r2SCAN+rVV10 gives RbPdVS4 (I4/mcm) a Pugh's ratio B/G of 2.25, a v_l of 3.21 km s⁻¹, a transverse elastic wave velocity v_t of 1.70 km s⁻¹, a mean sound speed of 1.90 km s⁻¹, a characteristic Debye temperature Θ of 186 K and an amorphous limit of the lattice thermal conductivity of 0.40 W m-1 K-1.

r2SCAN predicts that SrPdAl9 (P63/mmc, No. 194) (remark: metallic, and in good metals electrons carry most of the heat) has a Pugh's ratio B/G of 2.18, a v_l of 5.97 km s⁻¹, a transverse elastic wave velocity v_t of 3.19 km s⁻¹, a mean sound speed of 3.56 km s⁻¹, a characteristic Debye temperature Θ of 399 K and an amorphous limit of the lattice thermal conductivity of 0.97 W m-1 K-1.

r2SCAN gives BaSr2In2 (P4/mbm, No. 127) (remark: metallic, and in good metals electrons carry most of the heat) a Pugh's ratio B/G of 2.40, a v_l of 2.81 km s⁻¹, a transverse elastic wave velocity v_t of 1.45 km s⁻¹, a mean sound speed of 1.63 km s⁻¹, a characteristic Debye temperature Θ of 141 K and an amorphous limit of the lattice thermal conductivity of 0.27 W m-1 K-1.

r2SCAN predicts that Ti3Zn3N (Fd-3m, No. 227) (remark: metallic, and in good metals electrons carry most of the heat) has a Pugh's ratio B/G of 1.51, a v_l of 6.70 km s⁻¹, a transverse elastic wave velocity v_t of 3.97 km s⁻¹, a mean sound speed of 4.40 km s⁻¹, a characteristic Debye temperature Θ of 554 K and an amorphous limit of the lattice thermal conductivity of 1.5 W m-1 K-1.

r2SCAN predicts that Zr2IrGa2 (P4/mnc) (remark: metallic, and in good metals electrons carry most of the heat) has a Pugh's ratio B/G of 1.49, a v_l of 5.33 km s⁻¹, a transverse elastic wave velocity v_t of 3.17 km s⁻¹, a mean sound speed of 3.51 km s⁻¹, a characteristic Debye temperature Θ of 402 K and an amorphous limit of the lattice thermal conductivity of 0.96 W m-1 K-1.

r2SCAN gives LaAg2BiS4 (P2/m, No. 10) a Pugh's ratio B/G of 4.27, a v_l of 3.64 km s⁻¹, a transverse elastic wave velocity v_t of 1.54 km s⁻¹, a mean sound speed of 1.74 km s⁻¹, a characteristic Debye temperature Θ of 182 K and an amorphous limit of the lattice thermal conductivity of 0.46 W m-1 K-1.

r2SCAN+rVV10 gives CsGaSe3 (P21/c, No. 14) a Pugh's ratio B/G of 2.12, a v_l of 2.33 km s⁻¹, a transverse elastic wave velocity v_t of 1.25 km s⁻¹, a mean sound speed of 1.40 km s⁻¹, a characteristic Debye temperature Θ of 132 K and an amorphous limit of the lattice thermal conductivity of 0.27 W m-1 K-1.

r2SCAN gives Sc3Cu2 (P4/mmm) (remark: metallic, and in good metals electrons carry most of the heat) a Pugh's ratio B/G of 1.91, a v_l of 5.45 km s⁻¹, a transverse elastic wave velocity v_t of 3.02 km s⁻¹, a mean sound speed of 3.37 km s⁻¹, a characteristic Debye temperature Θ of 378 K and an amorphous limit of the lattice thermal conductivity of 0.91 W m-1 K-1.